- the gas-phase dissociative ionization e⁻ + MoF2Cl4 → MoF2Cl3 + Cl⁺ + 2 e⁻: B2GP-PLYP-D3(BJ)//ωB97X-D3(BJ) (remark: not checked against measurements) thermodynamic energy threshold E$_{thr}$ at 0 K 14.61 eV
- WSi$_2$ in I4/mmm, unsupported (110) film with a thickness of 1.36 nm, made, 6 atomic layers thick, [1-1-1] transport direction, T = 300 K: RPBE on rescaled r2SCAN geometries (remark: not checked against measurements) ballistic conductance normalised to width 7.98 G₀/nm, Sharvin conductance per unit area 0.449 ×10¹⁵ S/m², per-area ballistic conductance ratio (G/A)/(G/A)_bulk 2.82, (σ/τ)/(σ/τ)_bulk at equal constant τ 1.27
- Ge(100)-(2×1) with 0.5 ML OH and 0.5 ML H (one of each on every dimer, OH all on one side of the row), band of the bend of OH bonded to Ge (the higher in wavenumber of 2 such; one mode per cell) at the reacting site after the step O-H* + HfCl4 → O-HfCl3* + HCl, lateral cell size 1.3 nm²: rev-vdW-DF2 (remark: not checked against measurements; the product may have lower forms) out-of-plane IR intensity per cell 5.9 km/mol
- amorphous multicomponent oxide with In, Ga and Zn cations in a mole ratio of 2:1:3, O atom (bonded to 1 In, 1 Ga and 2 Zn; 3.19 Å from the defect) at an O vacancy holding one H (charge +1; as H on metal; the missing O was bonded to 1 In, 1 Ga and 2 Zn; nearest metals Ga at 1.8 Å, Zn at 2.0 Å, Zn at 2.4 Å, In at 2.6 Å and Zn at 3.5 Å): HSE06 on r2SCAN geometries (remark: such values missed their lab check; a learned potential made the glass) ¹⁷O QCC (C_Q) -3.20 MHz
- aqueous conversion of [MoO2(C2HO4)2(H2O)2] (distorted octahedral, singlet, ligand bound by 2 carboxyl O, protonated at carboxyl O ×2) to [MoO2(C2HO4)2(H2O)] (octahedral, singlet, ligand bound by 3 carboxyl O, protonated at carboxyl O ×2), balanced by liquid water; ligand, in any protonation state: oxalate: r2SCAN-D4/SMD//B3LYP-D4 with no outer waters (remark: not checked against measurements) standard ΔG at 25 °C -16.9 kJ mol⁻¹
- a-InGaZnO$_4$, O atom (bonded to 1 In and 2 Ga; to 2 In and 1 Ga without the defect; 2.94 Å from the defect) at interstitial H (charge -1; as a hydroxyl; nearest metals Ga at 2.5 Å, Ga at 2.7 Å, In at 2.7 Å, Zn at 2.7 Å and Ga at 2.8 Å): HSE06 on r2SCAN geometries (remark: such values missed their lab check; a learned potential made the glass; it may ionize in a larger cell; metals trap two of the electrons, and in HSE06 such forms are almost never as stable as charge +1; includes a lasting rearrangement of the glass) ¹⁷O QCC (C_Q) 4.73 MHz
- complex of In(CH$_3$)$_2$Cl with SiCl$_3$CH$_3$ formed when In(CH$_3$)$_3$ and SiCl$_4$ exchange ligands in the gas phase, singlet spin state: PW6B95-D3(BJ)//ωB97X-D3(BJ) (remark: not checked against measurements) enthalpy relative to the separated reactants at 298 K -122.0 kJ mol⁻¹
- YHg in Pm-3m: PBEsol + Boltzmann transport with electron-phonon scattering (remark: the same calculation in r2SCAN missed its lab check on Hall coefficients for a constant mean free path; the functionals disagree on the Hall coefficient's sign) ordinary R$_H$ (295 K, B → 0) -1.27 ×10⁻¹⁰ m³/C, μ$_{Hall}$ (T = 295 K, e-ph scattering only) 2.9 cm²/Vs
- the reaction RhCl(CO)2* + B* → Rh(CO)2* + BCl* on Rh(211): harmonic transition-state theory on r2SCAN+rVV10//rev-vdW-DF2 (remark: the same calculation in rev-vdW-DF2 missed its lab check on barriers; a lower path, on which other bonds change too, may exist; the barrier may be too low, as DFT didn't follow the whole path; the slab's lower magnetic state isn't used) log10 of the forward rate constant in site⁻¹ s⁻¹ at 200 °C and unit coverages -2.7, log10 of the forward rate constant in site⁻¹ s⁻¹ at 300 °C and unit coverages 0.0, log10 of the forward rate constant in site⁻¹ s⁻¹ at 400 °C and unit coverages 1.9, log10 of the reverse rate constant in s⁻¹ at 300 °C, per site at unit coverages 1.7
- Ir(111), with a quarter layer of O in fcc hollows (2×2), Hf atom (bonded to 3 N and 5 C, and to O of the surface) of intact adsorbed HfCp(NMe2)3, coverage 0.98 per nm²: r2SCAN ΔSCF on r2SCAN+rVV10 geometries (remark: its lab check passed, but had no case like this; its calibration, in a metal, may not carry over; less sure for a transition metal in a compound) Hf 4f7/2 core-level binding energy relative to E$_F$ (calibrated against one experimental peak) 15.53 eV
- gas-phase dissociation n-C4F9⁻ → C2F5⁻ + C2F4, parent molecule: nonafluorobutyl radical: ωB97M-V//ωB97X-D3(BJ) (remark: not checked against measurements) D(0 K) 1.78 eV
- complexation equilibrium [MoCl(H$_2$O)$_5$]²⁺ + Cl⁻ ⇌ [MoCl$_2$(H$_2$O)$_4$]⁺ + H$_2$O in water: ωB97M-V/C-PCM//B3LYP-D4 with no outer waters (remark: the same calculation in ωB97M-V/SMD missed its lab check) common logarithm of the equilibrium binding constant at 25 °C 14.2